* trigonal Ta2NbS6 (space group P-31m): MS0 average DOS within approximately ±0.2 eV of the Fermi level 0.488 states/eV per atom
* monoclinic RbAlI4O12 (space group C2): HSE06 computed minimum direct band gap 4.830 eV
* orthorhombic RbCN (space group Pmmn): PBEsol low-frequency dielectric constant 4.9
* orthorhombic ordered CaHf0.5Zr1.5Ir2 (space group C222): HSE06 average DOS within approximately ±0.2 eV of the Fermi level 0.510 states/eV per atom
* Fr2AsOF5 (space group I4mm), at 1.5 GPa: PBEsol average volume per atom 19.8 Å³/atom
* tetragonal Cr4MgGa (space group P4/nmm): PBEsol (remark: not the ground state; doubtful) average DOS within approximately ±0.4 eV of the Fermi level 0.676 states/eV per atom, spin polarisation in the vicinity of the Fermi level 5.39 %, Hill-averaged shear modulus GH 86.38 GPa, Hill Young's modulus EH 215.1 GPa, elastic tensor component C11 281.7 GPa, elastic tensor component C12 90.65 GPa
* rhombohedral lead metastannate (space group R-3c), under 6 GPa: r2SCAN+D3(BJ) (remark: doubtful: it includes the strain energy of another functional's geometry) enthalpy relative to the Fd-3m phase -187.5 meV atom⁻¹
* Ca2AlNbO6 (space group C2/m): HSE06 (remark: doubtful) harmonic mean of the directional hole effective masses 1.739 m_e
* orthorhombic RhMn3Ag2 (space group Amm2): HSE06 (remark: not the ground state) ΔHf -0.11 eV/atom
* rhombohedral Sr3Bi2O8 (space group R-3m): PBE0 computed band-gap energy 3.60 eV
* rhombohedral PdZnO2 (space group R-3m): SCAN+rVV10 average DOS within approximately ±0.2 eV of the Fermi level 0.653 states/eV per atom, average vF 3.856 10⁵ m/s
* orthorhombic ordered CsMg0.5Zn0.5AgS2 (space group C222): PBEsol strong-absorption onset (α = 10 μm⁻¹) 3.147 eV, 589 nm reflectivity 19.73 %, index of refraction at 589 nm 2.598, optical extinction coefficient at a wavelength of 589 nm 0.002, index of refraction at 193 nm 1.877, optical extinction coefficient at a wavelength of 193 nm 1.556
* FeMn3Ni3 (space group P1): PBEsol average volume per atom 10.6 Å³/atom
* Zr2Ru3IrSi2Ge (space group Amm2): BEEF-vdW average volume per atom 15.5 Å³/atom
* orthorhombic CdSn3Zn2O6 (space group Cmm2): rev-vdW-DF2 average volume per atom 17.6 Å³/atom
* rhombohedral Mg4CoPd2Ag (space group R-3m): PET-OMat-S (machine-learned potential) (remark: not the ground state) Hill-averaged shear modulus GH 20.03 GPa, Hill Young's modulus EH 55.40 GPa, elastic tensor component C11 135.0 GPa, elastic tensor component C12 59.38 GPa, elastic tensor component C13 42.98 GPa, elastic tensor component C33 147.7 GPa
* tetragonal ordered CdGe0.5Si0.5N2 (space group I-4): PET-OMAD-S (machine-learned potential) minimum optical phonon frequency ω_min at the Γ point (imaginary modes negative) 106.1 cm-1
* tetragonal Cs5AuO2Te (space group P4/mmm), -0.75% [001] uniaxial strain: r2SCAN strong-absorption onset (α = 10 μm⁻¹) 2.715 eV, 589 nm reflectivity 12.89 %, index of refraction at 589 nm 2.120, optical extinction coefficient at a wavelength of 589 nm 0.021, index of refraction at 193 nm 1.462, optical extinction coefficient at a wavelength of 193 nm 0.928
* rhombohedral tetraphosphorus triselenide (space group R-3m): r2SCAN+rVV10 (remark: doubtful: two programs disagree under rev-vdW-DF2) unit cell dimension c 39.98 Å
* LaY5As6 (space group C2/m), -2% biaxial strain in the (010) plane: PET-MAD-S 1.6 (machine-learned potential) strain energy 10.10 meV atom⁻¹, average in-plane stress (tensile positive) -3.326 GPa
* monoclinic Bi2YS4I (space group C2/m): PET-MAD-S 1.6 (machine-learned potential) (remark: doubtful: it relaxed to a cell whose proportions differ from the given one's by over 8%) ΔHf -1.11 eV/atom
* monoclinic CuAgO3 (space group C2): r2SCAN average volume per atom 11.2 Å³/atom
* tetragonal Fe4Ni5 (space group I4/m), under 15 GPa: EAM (force field) average volume per atom 10.3 Å³/atom
* monoclinic FeTi2S4 (space group C2/m), under 2 GPa: PBEsol average DOS within approximately ±0.2 eV of the Fermi level 0.541 states/eV per atom
* tetragonal W2PdPtNi2 (space group P4mm): r2SCAN average DOS within approximately ±0.2 eV of the Fermi level 0.808 states/eV per atom, Hill-averaged shear modulus GH 93.39 GPa, Hill Young's modulus EH 250.3 GPa, elastic tensor component C11 456.4 GPa, elastic tensor component C12 137.9 GPa, elastic tensor component C13 209.9 GPa
* Ti2Sn (space group P63/mmc): SevenNet-0 (machine-learned potential) elastic tensor component C44 14.78 GPa, isotropic Poisson ratio (VRH) 0.412, polycrystalline longitudinal sound velocity 4.665 km/s, S-wave velocity of the polycrystalline material 1.804 km/s, Debye temperature from elastic constants 230.1 K
* tetragonal CaAl2ZrO6 (space group P4/mmm): PBEsol electron band mass 0.60 m_e
* TaMoIrRh (space group Pmmm): r2SCAN (remark: doubtful) average vF 5.727 10⁵ m/s
* monoclinic InZnI3 (space group C2/m): vdW-DF (remark: doubtful: it includes the strain energy of another functional's geometry) ΔHf -0.91 eV/atom
* tetragonal Cs2RhF5 (space group P4/mmm): SevenNet-0 (machine-learned potential) minimum optical phonon frequency ω_min at the Γ point (imaginary modes negative) 48.78 cm-1
* LaN (space group Fm-3m), on the lattice of ThN: r2SCAN isotropic Poisson ratio (VRH) 0.302, polycrystalline longitudinal sound velocity 6.120 km/s, S-wave velocity of the polycrystalline material 3.260 km/s, Debye temperature from elastic constants 419.5 K [expt.: unstrained LaN (Fm-3m): Debye temperature = 300 K (calorimetric)]
* trigonal In3Ga4BAs8 (space group P3m1): PBEsol ΔHf -0.09 eV/atom